Simulation summary

compound	case	functional	remark	result
amorphous-phase InGaZnO4	O atom (bonded to 2 In, 1 Ga and 1 Zn; 3.55 Å from the defect) at an O vacancy holding one H (charge +1; as H on metal; the missing O was bonded to 1 In and 3 Ga; nearest metals Ga at 2.0 Å, Ga at 2.3 Å, Ga at 2.4 Å, In at 2.5 Å and Ga at 3.7 Å)	HSE06 on r2SCAN geometries	such values missed their lab check; a learned potential made the glass	quadrupole coupling C_Q of ¹⁷O -3.15 MHz
amorphous phase of In-Ga-Zn-O with 1:1:2 cation stoichiometry	O atom (of a hydroxyl; neighbours Ga at 1.89 Å (which has 4 O), Zn at 2.16 Å (3 O), In at 2.50 Å (6 O); H at 0.966 Å; 0.97 Å from the defect) at interstitial H (charge -1; as a hydroxyl; nearest metals Ga at 2.5 Å, Zn at 2.8 Å, In at 2.9 Å, Ga at 3.0 Å and Zn at 3.3 Å)	HSE06 on r2SCAN geometries	such values missed their lab check; a learned potential made the glass; metals trap two of the electrons, and in HSE06 such forms are almost never as stable as charge +1; includes a lasting rearrangement of the glass	quadrupole coupling C_Q of ¹⁷O -6.64 MHz; field-gradient asymmetry η 0.83